Calculated properties

At the DFT-r2SCAN level, Pb2ZnSnTe4 (P4/mmm) (at a pressure of 1 GPa) shows a density of states N(E) averaged over approximately E_F ± 0.2 eV of 0.146 states/eV per atom.

At the DFT-PBEsol level, CaNb2Se6 (C2/m) shows a computed E_g of 0.30 eV.

At the DFT-r2SCAN level, Ag7Ga (Pmmm) shows a ρ of 9.979 g/cc, an average nearest-neighbor distance ⟨d_NN⟩ of 2.871 Å, a lattice parameter a of 2.914 Å, a unit cell dimension b of 5.769 Å, a c-axis lattice parameter of 8.163 Å and a mean Ga-site bond distance (CN = 12) of 2.879 Å.

According to DFT-r2SCAN, SrV2O4 (Cmcm) has a density of states N(E) averaged over approximately E_F ± 0.4 eV of 0.314 states/eV per atom, a spin polarization ratio near the Fermi energy of 99.45 %, a Voigt–Reuss–Hill shear modulus of 93.90 GPa, an E_VRH of 239.9 GPa, a max. atomic spin moment m_s of 1.612 μB and a ν_H of 0.277.

According to PET-OMat-S (machine-learned potential), CaPdP (Pmc21) has an elastic Debye temperature θ_D of 347.3 K.

According to DFT-PBEsol, Cd5Hg3S8 (P3m1) (-1.6% biaxial strain in the (11-20) plane) (remark: doubtful: the gap is so narrow that the bands may be inverted) has a m_e* of 0.05 m0.

At the DFT-r2SCAN level, Nb2VSiGe5 (C2) shows an elastic Debye temperature θ_D of 526.7 K.

At the DFT-PBEsol level, La2Ru3CoIn4 (P-4m2) shows a volume per atom of 21.4 Å3/atom.

According to vdW-DF-C09, Pb2Ti2O5 (Pmmm) has a density of states N(E) averaged over approximately E_F ± 0.2 eV of 0.309 states/eV per atom.

At the AM05 level, AuCd2SnBi (P3m1) shows a reflectance at 589 nm of 82.71 %, a real part of the complex refractive index at 589 nm of 1.344, a k (589 nm) of 5.060, a real part of the complex refractive index at 193 nm of 0.523 and a k (193 nm) of 1.611.

At the HSE03 level, Ti5MnRh4 (P4/mmm) shows a density of states N(E) averaged over approximately E_F ± 0.2 eV of 0.431 states/eV per atom.

According to DFT (LDA), Pt2Ru2GeSi3 (Pm) (with the lattice vectors of Pt2Ni2GeSi3) has a computed E_g of 0.00 eV.